DFT results

crystal, system, functional, remark, desorption energy of the etch product [eV]
clean w-ZnO(101̄0), "reaction ZnCl2(PMe3)* + 2 H* (on O) → Zn vacancy holding 2 H + ZnCl2(PMe3)(g) at a top Zn atom (originally bonded to 3 O), periodic surface cell, 1.34 nm² in area", RPBE//r²SCAN+rVV10, not checked against measurements; a state may be metastable, 1.44
α-AlF₃(011̄2) at its fivefold-coordinated site, "reaction Al(CO)2* + 3 F* → Al vacancy + AlF3(CO)2(g) at a top Al atom (originally bonded to 5 F), periodic surface cell, 1.92 nm² in area", rev-vdW-DF2//r²SCAN+rVV10, not checked against measurements; a state may be metastable, 2.91
bare (010) surface of β-Ga₂O₃, "reaction Ga(hfac)3* + 3 H* (on O) → Ga vacancy holding 3 H + Ga(hfac)3(g) at a top Ga atom (originally bonded to 3 O), periodic surface cell, 1.37 nm² in area", ωB97M-V//r²SCAN+rVV10, "not checked against measurements; crowded by its periodic images; the surface is metastable, as it has a lower form", 3.89
amorphous Al₂O₃ (7.2 F nm⁻²), "reaction Al(NH3)2* + 3 F* → Al vacancy + AlF3(NH3)2(g) at a top Al atom (originally bonded to 2 O and 2 F), periodic surface cell, 1.11 nm² in area", HSE06-D3(BJ)//r²SCAN+rVV10, "not checked against measurements; a state may be metastable; one patch of a glass that a learned potential made; the surface is metastable, as it has a lower form", 2.96